Calculated properties

According to RPBE, diffusion of the interstitial O along the coincidence interface of tetragonal MoSi2(110) with Ti-terminated TiN(111) (4:9 surface unit cells, twist angle 0.1°, in-plane strain in TiN of 0.9% and 0.6%) (remark: the same calculation in r2SCAN missed its lab check; an idealized interface) has a point-defect segregation energy from bulk MoSi2 (negative if exothermic) of -3.44 eV.